Within rev-vdW-DF2, WInO4 (space group P21/c) is found to have a near-Fermi-level density of states (DOS, window half-width ≈ 0.4 eV) of 0.405 states/eV per atom.
MnRu3Ga2 (space group P-3m1) (on the lattice of MnNi3Ga2) was studied in DFT-LDA, where its calculated band gap equals 0.00 eV.